H at the Σ3(111)[1-10] coherent twin boundary in fcc Ir, solute coverage 1.3 atoms/nm²; DFT (PBEsol) (remark: the same calculation in r2SCAN missed its lab check; the solute's site lies off the boundary plane); energy change on moving the solute from its most stable bulk Ir site to the most stable segregation site (negative if bound): 0.00 eV